Simulation summary

Li3P7 [P212121] by r2SCAN meta-GGA => high-frequency dielectric constant 6.14, ε_ionic 3.70, refractive index (RI) 2.48, optical birefringence 0.018, R (below E_g) 0.180, α_el 29.8 Å³ per formula unit
SrLa2Te4 [Cmcm] by r2SCAN and r2SCAN+rVV10 (remark: has imaginary modes) => high-frequency dielectric constant 7.20, refractive index (RI) 2.68, optical birefringence 0.050, R (below E_g) 0.209, α_el 42.9 Å³ per formula unit, wavenumber of the highest-lying longitudinal polar phonon 173 1/cm
Mg1 S1 Se1 Zn1 [P3m1] by HSE06 hybrid DFT => high-frequency dielectric constant 4.73, refractive index (RI) 2.17, optical birefringence 0.010, R (below E_g) 0.137, α_el 12.0 Å³ per formula unit
N2 Se1 Th2 [P-3m1] by HSE06 hybrid DFT => high-frequency dielectric constant 7.01, refractive index (RI) 2.65, optical birefringence 0.049, R (below E_g) 0.204, α_el 16.2 Å³ per formula unit
orthorhombic CaVO3 [Pnma] by PBEsol+U => high-frequency dielectric constant 9.07, ε_ionic 43.5, refractive index (RI) 3.01, optical birefringence 0.377, R (below E_g) 0.251, α_el 9.26 Å³ per formula unit
Bi1 Ca1 Cl1 O2 [P21/m] by r2SCAN meta-GGA => high-frequency dielectric constant 3.78, ε_ionic 8.99, refractive index (RI) 1.94, optical birefringence 0.150, R (below E_g) 0.103, α_el 11.4 Å³ per formula unit
Mn1 Mo1 Nb1 O6 [P42nm] by HSE06 hybrid DFT => high-frequency dielectric constant 6.64, refractive index (RI) 2.58, optical birefringence 0.133, R (below E_g) 0.194, α_el 16.2 Å³ per formula unit
Fe1 Nb1 O8 Sr4 [Cmmm] by r2SCAN+U and HSE06 => high-frequency dielectric constant 4.09, ε_ionic 24.4, refractive index (RI) 2.02, optical birefringence 0.003, R (below E_g) 0.115, α_el 24.0 Å³ per formula unit